Computed values

- Ba3Sc2TaO9 [P-3m1], neutral Sc vacancy, 30-atom cell, from the pure elements: PBEsol energy of formation 14.55 eV
- NpAu2Ge2 [Fmmm]: PBEsol (remark: not the ground state) mean atomic volume 19.2 Å³ per atom
- BaZnCO3F2 [P63/m], B substituting for C, 16.7% B: GW (G₀W₀@r²SCAN) computed width of the largest electronic gap close to E_F 4.965 eV, computed HOMO-LUMO gap 2.761 eV
- Ti7As2S2 [Imm2], O_{S}, 1 in 6: r²SCAN average DOS within approximately ±0.4 eV of the Fermi level 0.624 states/eV per atom